{"formula": "amorphous HfO2 with 6.7 OH per nm²", "case": "HfCl4 adsorbed on a full inhibitor layer of butyl(dimethylamino)dimethylsilane (bound by SiMe2(nBu)(NMe2) + H* → SiC6H15* + C2H7N; 2.5 per nm²), less one molecule per cell,, 1.19 nm² cell", "xc": "transition-state theory on r2SCAN+rVV10", "remark": "not checked against measurements; one patch of a glass that a learned potential made; with estimated vibrations", "Arrhenius activation energy E_a,des for desorption of the intact molecule, T = 250 °C [eV]": 1.62, "log10 of the frequency factor for molecular desorption in s⁻¹ at 250 °C": 17.6, "base-10 logarithm of the rate constant for desorption of the intact molecule in s⁻¹ at 150 °C": -1.8, "base-10 logarithm of the rate constant for desorption of the intact molecule in s⁻¹ at 250 °C": 1.9, "base-10 logarithm of the rate constant for desorption of the intact molecule in s⁻¹ at 350 °C": 4.4}
{"formula": "dried a-SiO2 with strained, exposed Si sites and 1.4 free OH/nm²", "case": "tricarbonyl(trimethylenemethane)ruthenium adsorbed on a full inhibitor layer of (dimethylamino)trimethylsilane (bound by SiMe3(NMe2) → SiC3H9* + C2H6N*; 0.7 per nm²), 1.45 nm² supercell", "xc": "transition-state theory on ωB97M-V//r2SCAN+rVV10", "remark": "not checked against measurements; one patch of a glass that a learned potential made; the slab has a lower form; with estimated vibrations", "Arrhenius activation energy E_a,des for desorption of the intact molecule, T = 250 °C [eV]": 0.69, "base-10 logarithm of the rate constant for desorption of the intact molecule in s⁻¹ at 150 °C": 9.3, "base-10 logarithm of the rate constant for desorption of the intact molecule in s⁻¹ at 250 °C": 10.9, "base-10 logarithm of the rate constant for desorption of the intact molecule in s⁻¹ at 350 °C": 12.0}
{"formula": "wurtzite CoO(0001) with 5.7 bridging OH per nm² (a model of native cobalt oxide)", "case": "tricarbonyl(trimethylenemethane)ruthenium adsorbed on a full inhibitor layer of (dimethylamino)trimethylsilane (bound by SiMe3(NMe2) + H* → SiC3H9* + C2H7N; 2.8 per nm²), less one molecule per cell,, 1.40 nm² supercell", "xc": "transition-state theory on rev-vdW-DF2//r2SCAN+rVV10", "remark": "not checked against measurements; this method nearly closes the oxide's gap; with estimated vibrations", "Arrhenius activation energy E_a,des for desorption of the intact molecule, T = 250 °C [eV]": 0.52, "base-10 logarithm of the rate constant for desorption of the intact molecule in s⁻¹ at 150 °C": 11.3, "base-10 logarithm of the rate constant for desorption of the intact molecule in s⁻¹ at 250 °C": 12.5}
{"formula": "Si0.5Ge0.5(100), with OH on each dimer's Si and H on its Ge, on alternate sides of the row", "case": "MoCl5 adsorbed on a full inhibitor layer of (dimethylamino)trimethylsilane (bound by SiMe3(NMe2) + H* → SiC3H9* + C2H7N; 3.3 per nm²), less one molecule per cell,, 1.22 nm² cell", "xc": "transition-state theory on HSE06-D3(BJ)//r2SCAN+rVV10", "remark": "not checked against measurements; an electron may have moved between the precursor and the surface; its electronic state is in doubt; one random arrangement of the alloy; with estimated vibrations", "Arrhenius activation energy E_a,des for desorption of the intact molecule, T = 400 °C [eV]": 0.99, "base-10 logarithm of the rate constant for desorption of the intact molecule in s⁻¹ at 250 °C": 6.8, "base-10 logarithm of the rate constant for desorption of the intact molecule in s⁻¹ at 400 °C": 9.0, "base-10 logarithm of the rate constant for desorption of the intact molecule in s⁻¹ at 550 °C": 10.3}
{"formula": "bare Mo(110)", "case": "dicarbonyl(cyclopentadienyl)cobalt adsorbed, 1.12 nm² cell", "xc": "transition-state theory on r2SCAN+rVV10", "remark": "a structure isn't fully relaxed; the adsorbed molecule has a nearly broken bond", "Arrhenius activation energy E_a,des for desorption of the intact molecule, T = 250 °C [eV]": 4.95, "log10 of the frequency factor for molecular desorption in s⁻¹ at 250 °C": 20.0, "base-10 logarithm of the rate constant for desorption of the intact molecule in s⁻¹ at 150 °C": -39.1, "base-10 logarithm of the rate constant for desorption of the intact molecule in s⁻¹ at 250 °C": -27.7, "base-10 logarithm of the rate constant for desorption of the intact molecule in s⁻¹ at 350 °C": -20.1, "base-10 logarithm of the rate constant for desorption of the intact molecule in s⁻¹ at 450 °C": -14.6}
{"formula": "bare Rh(111) surface", "case": "MoCl5 adsorbed on a full inhibitor layer of (dimethylamino)trimethylsilane (bound by SiMe3(NMe2) → SiC5H14N* + ½ H2; 2.0 per nm²), 0.99 nm² supercell", "xc": "transition-state theory on optB88-vdW//r2SCAN+rVV10", "remark": "not checked against measurements; its electronic state is in doubt; r2SCAN+rVV10's magnetism here may be an artefact; the inhibitors move aside, over an unknown barrier; with estimated vibrations", "Arrhenius activation energy E_a,des for desorption of the intact molecule, T = 400 °C [eV]": 3.37, "base-10 logarithm of the rate constant for desorption of the intact molecule in s⁻¹ at 250 °C": -14.1, "base-10 logarithm of the rate constant for desorption of the intact molecule in s⁻¹ at 400 °C": -6.9, "base-10 logarithm of the rate constant for desorption of the intact molecule in s⁻¹ at 550 °C": -2.3}
{"formula": "bare TiN(100) slab", "case": "MoCl5 adsorbed on a full inhibitor layer of 2,2,6,6-tetramethyl-3,5-heptanedione (enol) (bound by Hthd → C11H19O2* + ½ H2; 1.7 per nm²), less one molecule per cell,, 1.78 nm² supercell", "xc": "transition-state theory on rev-vdW-DF2//r2SCAN+rVV10", "remark": "not checked against measurements; its electronic state is in doubt; with estimated vibrations", "Arrhenius activation energy E_a,des for desorption of the intact molecule, T = 400 °C [eV]": 5.72, "base-10 logarithm of the rate constant for desorption of the intact molecule in s⁻¹ at 250 °C": -35.9, "base-10 logarithm of the rate constant for desorption of the intact molecule in s⁻¹ at 400 °C": -23.6, "base-10 logarithm of the rate constant for desorption of the intact molecule in s⁻¹ at 550 °C": -15.8}
{"formula": "bare W(110) surface", "case": "H2O adsorbed on a full inhibitor layer of trimethoxy(phenyl)silane (bound by SiPh(OMe)3 → SiC9H13O3* + ½ H2; 1.3 per nm²), 1.48 nm² supercell", "xc": "transition-state theory on rev-vdW-DF2//r2SCAN+rVV10", "remark": "r2SCAN+rVV10 missed its lab check on layers' densities and losses; includes a rearrangement of the surface; some of the layer's molecules broke further as it was packed", "Arrhenius activation energy E_a,des for desorption of the intact molecule, T = 250 °C [eV]": 0.69, "base-10 logarithm of the rate constant for desorption of the intact molecule in s⁻¹ at 150 °C": 8.1, "base-10 logarithm of the rate constant for desorption of the intact molecule in s⁻¹ at 250 °C": 9.7, "base-10 logarithm of the rate constant for desorption of the intact molecule in s⁻¹ at 350 °C": 10.8, "base-10 logarithm of the rate constant for desorption of the intact molecule in s⁻¹ at 450 °C": 11.5}
{"formula": "amorphous Si3N4 with 4.3 NH2 and 4.3 NH per nm², carrying the product of N-H* + Ru(acac)3 → N-Ru(acac)2* + Hacac", "case": "H2 adsorbed, 2.33 nm² supercell", "xc": "transition-state theory on HSE06-D3(BJ)//r2SCAN+rVV10", "remark": "not checked against measurements; one patch of a glass that a learned potential made; the slab has a lower form", "Arrhenius activation energy E_a,des for desorption of the intact molecule, T = 250 °C [eV]": 0.01, "base-10 logarithm of the rate constant for desorption of the intact molecule in s⁻¹ at 150 °C": 12.6, "base-10 logarithm of the rate constant for desorption of the intact molecule in s⁻¹ at 250 °C": 12.7, "base-10 logarithm of the rate constant for desorption of the intact molecule in s⁻¹ at 350 °C": 12.7, "base-10 logarithm of the rate constant for desorption of the intact molecule in s⁻¹ at 450 °C": 12.7}
{"formula": "bare Ru(0001) surface", "case": "H2 adsorbed on a full inhibitor layer of isopropanol (bound by iPrOH → C3H7O* + ½ H2; 3.8 per nm²), 1.57 nm² supercell", "xc": "transition-state theory on r2SCAN+rVV10", "remark": "this method missed its lab check on layers' densities and losses; the adsorbed molecule has a nearly broken bond", "Arrhenius activation energy E_a,des for desorption of the intact molecule, T = 250 °C [eV]": 0.40, "log10 of the frequency factor for molecular desorption in s⁻¹ at 250 °C": 14.8, "base-10 logarithm of the rate constant for desorption of the intact molecule in s⁻¹ at 150 °C": 10.0, "base-10 logarithm of the rate constant for desorption of the intact molecule in s⁻¹ at 250 °C": 10.9, "base-10 logarithm of the rate constant for desorption of the intact molecule in s⁻¹ at 350 °C": 11.5, "base-10 logarithm of the rate constant for desorption of the intact molecule in s⁻¹ at 450 °C": 11.9}
{"formula": "amorphous Al2O3 with 7.2 OH per nm²", "case": "trimethylindium adsorbed on a full inhibitor layer of (dimethylamino)trimethylsilane (bound by SiMe3(NMe2) + H* → SiC3H9* + C2H7N; 2.7 per nm²), 1.11 nm² cell", "xc": "transition-state theory on rev-vdW-DF2//r2SCAN+rVV10", "remark": "not checked against measurements; one patch of a glass that a learned potential made; the slab has a lower form; with estimated vibrations", "Arrhenius activation energy E_a,des for desorption of the intact molecule, T = 250 °C [eV]": 0.49, "base-10 logarithm of the rate constant for desorption of the intact molecule in s⁻¹ at 150 °C": 10.5, "base-10 logarithm of the rate constant for desorption of the intact molecule in s⁻¹ at 250 °C": 11.6, "base-10 logarithm of the rate constant for desorption of the intact molecule in s⁻¹ at 350 °C": 12.4}
{"formula": "amorphous RuO2 film on Ru(0001) bearing 3.8 OH/nm² (model of the native oxide on Ru)", "case": "tetrakis(ethylmethylamido)hafnium adsorbed, 1.57 nm² supercell", "xc": "transition-state theory on rev-vdW-DF2//r2SCAN+rVV10", "remark": "not checked against measurements; a lower, reacted state exists; includes a change of the surface's moments; includes a rearrangement of the surface; its electronic state is in doubt; one patch of a glass that a learned potential made", "Arrhenius activation energy E_a,des for desorption of the intact molecule, T = 250 °C [eV]": 1.93, "base-10 logarithm of the rate constant for desorption of the intact molecule in s⁻¹ at 150 °C": -0.7, "base-10 logarithm of the rate constant for desorption of the intact molecule in s⁻¹ at 250 °C": 3.7, "base-10 logarithm of the rate constant for desorption of the intact molecule in s⁻¹ at 350 °C": 6.6, "base-10 logarithm of the rate constant for desorption of the intact molecule in s⁻¹ at 450 °C": 8.8}
{"formula": "bare Cu(111) surface", "case": "HfCl4 adsorbed on a full inhibitor layer of diethyl disulfide (bound by Et2S2 → 2 C2H5S*; 2.7 per nm²), 1.48 nm² supercell", "xc": "transition-state theory on r2SCAN+rVV10", "remark": "not checked against measurements; with estimated vibrations", "Arrhenius activation energy E_a,des for desorption of the intact molecule, T = 250 °C [eV]": 0.73, "log10 of the frequency factor for molecular desorption in s⁻¹ at 250 °C": 16.8, "base-10 logarithm of the rate constant for desorption of the intact molecule in s⁻¹ at 150 °C": 8.2, "base-10 logarithm of the rate constant for desorption of the intact molecule in s⁻¹ at 250 °C": 9.8, "base-10 logarithm of the rate constant for desorption of the intact molecule in s⁻¹ at 350 °C": 11.0}
{"formula": "bare Pt(111) surface", "case": "MoCl5 adsorbed on a full inhibitor layer of pyridine (bound by pyridine → C5H4N* + ½ H2; 4.2 per nm²), less one molecule per cell,, 1.67 nm² supercell", "xc": "transition-state theory on rev-vdW-DF2//r2SCAN+rVV10", "remark": "not checked against measurements; the inhibitors move aside, over an unknown barrier; with estimated vibrations", "Arrhenius activation energy E_a,des for desorption of the intact molecule, T = 400 °C [eV]": 1.52, "base-10 logarithm of the rate constant for desorption of the intact molecule in s⁻¹ at 250 °C": 3.5, "base-10 logarithm of the rate constant for desorption of the intact molecule in s⁻¹ at 400 °C": 6.8, "base-10 logarithm of the rate constant for desorption of the intact molecule in s⁻¹ at 550 °C": 8.8}
{"formula": "(NH2 + H)/Si(100)-(2×1) (1 NH2 and 1 H per dimer, all NH2 on the same side of the row)", "case": "HfCl4 adsorbed on a full inhibitor layer of butanethiol (bound by BuSH + NH2* → C4H9S* + NH3; 3.4 per nm²), less one molecule per cell,, 1.18 nm² supercell", "xc": "transition-state theory on ωB97M-V//r2SCAN+rVV10", "remark": "not checked against measurements; with estimated vibrations", "Arrhenius activation energy E_a,des for desorption of the intact molecule, T = 250 °C [eV]": 1.57, "base-10 logarithm of the rate constant for desorption of the intact molecule in s⁻¹ at 150 °C": -0.5, "base-10 logarithm of the rate constant for desorption of the intact molecule in s⁻¹ at 250 °C": 3.1, "base-10 logarithm of the rate constant for desorption of the intact molecule in s⁻¹ at 350 °C": 5.5}
{"formula": "a-MoO3 surface (4.1 OH nm⁻²) representing the native oxide of molybdenum", "case": "HfCl4 adsorbed on a full inhibitor layer of ethanol (bound by EtOH + OH* → C2H5O* + H2O; 3.4 per nm²), less one molecule per cell,, 1.46 nm² supercell", "xc": "transition-state theory on ωB97M-V//r2SCAN+rVV10", "remark": "not checked against measurements; one patch of a glass that a learned potential made; with estimated vibrations", "Arrhenius activation energy E_a,des for desorption of the intact molecule, T = 250 °C [eV]": 1.37, "base-10 logarithm of the rate constant for desorption of the intact molecule in s⁻¹ at 150 °C": 1.5, "base-10 logarithm of the rate constant for desorption of the intact molecule in s⁻¹ at 250 °C": 4.6, "base-10 logarithm of the rate constant for desorption of the intact molecule in s⁻¹ at 350 °C": 6.7}
{"formula": "amorphous Si2N2O functionalized with NH2 at 1.7/nm², OH at 3.4/nm² and NH at 3.4/nm²", "case": "methoxo(methyl)bis(methylcyclopentadienyl)hafnium adsorbed, 1.18 nm² supercell", "xc": "transition-state theory on ωB97M-V//r2SCAN+rVV10", "remark": "not checked against measurements; one patch of a glass that a learned potential made; the slab has a lower form", "Arrhenius activation energy E_a,des for desorption of the intact molecule, T = 250 °C [eV]": 1.14, "base-10 logarithm of the rate constant for desorption of the intact molecule in s⁻¹ at 150 °C": 5.2, "base-10 logarithm of the rate constant for desorption of the intact molecule in s⁻¹ at 250 °C": 7.8, "base-10 logarithm of the rate constant for desorption of the intact molecule in s⁻¹ at 350 °C": 9.6, "base-10 logarithm of the rate constant for desorption of the intact molecule in s⁻¹ at 450 °C": 10.8}
{"formula": "bare Co(0001) surface", "case": "trimethoxy(propyl)silane adsorbed, 1.47 nm² supercell", "xc": "transition-state theory on optB88-vdW//r2SCAN+rVV10", "remark": "not checked against measurements", "Arrhenius activation energy E_a,des for desorption of the intact molecule, T = 250 °C [eV]": 1.26, "base-10 logarithm of the rate constant for desorption of the intact molecule in s⁻¹ at 150 °C": 4.9, "base-10 logarithm of the rate constant for desorption of the intact molecule in s⁻¹ at 250 °C": 7.8, "base-10 logarithm of the rate constant for desorption of the intact molecule in s⁻¹ at 350 °C": 9.7, "base-10 logarithm of the rate constant for desorption of the intact molecule in s⁻¹ at 450 °C": 11.1}